DFT results

BeO (beryllia) in Pnma, compare: structure
functional: LDA against the same structure relaxed again
energy in LDA above the lower structure in its try's report: 56 meV per atom